DFT results

| crystal | system | method | remark | dTS(Ir-C), breaking bond [Å] | ν‡ (magnitude of the imaginary frequency, fixed slab) [cm⁻¹] | total net Bader charge of the adsorbed species in the TS geometry [e] | ZPE(TS) − ZPE(reactant state) [eV] |
|---|---|---|---|---|---|---|---|
| reaction Ir(EtCp)(cod)* → Ir(cod)* + (EtCp)* on Ir(111) precovered with 5.0 O per nm² | 1.61 nm² cell, cod: 1,5-cyclooctadiene | rev-vdW-DF2 | the saddle is mainly another motion than the bond's breaking | 2.16 | 41 | 0.55 | -0.08 |